Simulation summary

## Si in FER-type silica with 4 Ge
PBE-D4 results
E_bind(CH₃CN): 72.4 kJ mol⁻¹
density ρ: 2.13 g cm⁻³
limiting pore diameter: 3.7 Å